| Formula | Space group | Method | Result |
|---|---|---|---|
| monoclinic In2Sc3GaN6 | Cm | MACE-MPA-0 (machine-learned potential) | shear modulus (VRH average) 49.20 GPa; aggregate Young's modulus Y (VRH) 130.4 GPa; frequency of the highest optical mode at Γ in the computed cell 604.8 1/cm; polycrystalline Poisson's ratio ν (Hill average) 0.325; polycrystalline longitudinal elastic wave velocity vl 6.196 km s⁻¹; vt (polycrystal) 3.154 km s⁻¹ |
| CuAu-ordered InGaSb2 | - | PET-OMat-S (machine-learned potential) | shear modulus (VRH average) 21.17 GPa; aggregate Young's modulus Y (VRH) 53.72 GPa; energy of mixing ΔE_mix (reference states: InSb and GaSb, both in space group F-43m) 14.48 meV/atom; polycrystalline Poisson's ratio ν (Hill average) 0.269; polycrystalline longitudinal elastic wave velocity vl 3.538 km s⁻¹; vt (polycrystal) 1.990 km s⁻¹ |
| tetragonal Al4As3PO16 | I-4 | MACE-MPA-0 (machine-learned potential) | shear modulus (VRH average) 19.30 GPa; aggregate Young's modulus Y (VRH) 45.15 GPa; c11 42.29 GPa; c12 4.30 GPa; c13 16.35 GPa; c33 52.05 GPa |
| monoclinic In6P2As3Sb | Cm | PET-MAD-S 1.6 (machine-learned potential) | shear modulus (VRH average) 25.77 GPa; aggregate Young's modulus Y (VRH) 67.10 GPa; frequency of the highest optical mode at Γ in the computed cell 303.3 1/cm; polycrystalline Poisson's ratio ν (Hill average) 0.302; calculated Vickers hardness (empirical relation) 3.891 GPa; polycrystalline longitudinal elastic wave velocity vl 4.128 km s⁻¹ |